First-principles data

[PBEsol at r²SCAN's lattice] zinc-blende InP (F-43m), B on In's site next to interstitial H, charge -1, C3v symmetry (remark: the defect has a further local mode, which wasn't calculated): B-H bond distance at the defect in the 64-site cell with one k-point = 1.229 Å